First-principles data

Task: estimate the r²SCAN result for an In atom (bonded to 5 O; 3.39 Å from the defect) at interstitial H (charge -1; as H on metal; nearest metals Zn at 1.7 Å, In at 1.9 Å, Zn at 2.9 Å, In at 2.9 Å and In at 3.4 Å) in low-density a-InGaZnO4 (ρ = 5.53 g/cm³) (remark: such values missed their lab check, which had only other elements; a learned potential made the glass; usually not the lowest form at this charge).
Answer: ¹¹⁵In NMR quadrupolar coupling parameter C_Q 192 MHz and η (EFG) 0.38